Simulation summary

| Formula | Space group | System | Method | Remark | Surface energy σ [J/m^2] |
|---|---|---|---|---|---|
| BaAu2As4 | Fddd | (012) surface | r2SCAN+rVV10 | - | 0.70 |
| Sc2TiPt3 | No. 71 | (114) face | DFT (PBEsol) | - | 1.73 |
| ordered Ga0.5Al0.5N | No. 33 | (110) face | r2SCAN+rVV10 | - | 2.40 |
| Pt17MoO36 | No. 164 | (10-11) face | r2SCAN+rVV10 | may be polar | 1.52 |
| HfGe15Te8Se8 | No. 1 | (001) face | r2SCAN meta-GGA | may be polar | 0.24 |
| rock-salt scandium(III) nitride | No. 225 | (211) face | r2SCAN meta-GGA | - | 2.94 |
| Sr8Al12O24TeSe | No. 215 | (310) face | r2SCAN meta-GGA | perhaps lowered by a distortion | 1.36 |
| Nb2H | No. 21 | (010) face | r2SCAN+rVV10 | - | 2.60 |
| W5Si3-type pentavanadium trisilicide | - | (100) face | DFT (PBEsol) | - | 2.86 |
| Cu2ZnSnTeSe3 | No. 1 | (02-1) face | r2SCAN+rVV10 | may be polar | 0.57 |
| Mg7HgZn4O12 | No. 156 | (02-21) face | r2SCAN meta-GGA | - | 1.21 |
| hexagonal niobium disilicide | - | (11-20) face | DFT-LDA | - | 2.44 |
| Gd3Ni6Al2 | Im-3m | (100) surface | r2SCAN meta-GGA | - | 1.59 |
| Ti5Sb3 | P63/mcm | (10-12) surface | r2SCAN meta-GGA | - | 1.01 |
| EuZn2Sb2 | No. 164 | (10-12) face | r2SCAN+rVV10 | - | 0.64 |
| MnAl4 | I4/m | (231) surface | r2SCAN meta-GGA | - | 1.14 |
| rhombohedral Y2Fe17 | No. 166 | (11-20) face | r2SCAN meta-GGA | - | 2.08 |
| TaNbSe3 | No. 11 | (10-1) face | r2SCAN meta-GGA | - | 0.13 |
| Nd3Fe5O12 garnet | - | (211) face | r2SCAN+U | may be polar | 1.55 |
| PmTiSbO6 | No. 149 | (11-22) face | r2SCAN meta-GGA | - | 1.11 |
| PbMgF6 | R-3 | (01-15) surface | r2SCAN+rVV10 | perhaps lowered by a distortion | 0.69 |
| Li2In2SiS6 | No. 9 | (110) face | r2SCAN+rVV10 | - | 0.49 |
| V2FeGe | Ama2 | (101) surface | r2SCAN meta-GGA | - | 2.16 |
| Mn6Si2B | No. 189 | (11-21) face | r2SCAN meta-GGA | - | 1.91 |
| ThFe3Al2 | No. 65 | (221) face | r2SCAN meta-GGA | - | 1.75 |
| ScNi2Ga | Fm-3m | (210) surface, no spin | r2SCAN meta-GGA | - | 1.86 |
| RbSm2CuSe4 | No. 63 | (131) face | r2SCAN meta-GGA | - | 0.50 |
| Ca3Pd2Ga9 | No. 71 | (013) face | r2SCAN+rVV10 | - | 1.24 |
| Hf2NiGa3 | No. 8 | (001) face, ISPIN = 1 | r2SCAN meta-GGA | - | 1.73 |
| Mg2Au3 | I4/mmm | (110) surface | r2SCAN meta-GGA | - | 0.82 |
| AgCuZnSnTe4 | No. 82 | (123) face | r2SCAN+rVV10 | may be polar | 0.51 |
| Ni5ZnGa2 | Cmmm | (001) surface, no spin | r2SCAN meta-GGA | - | 2.10 |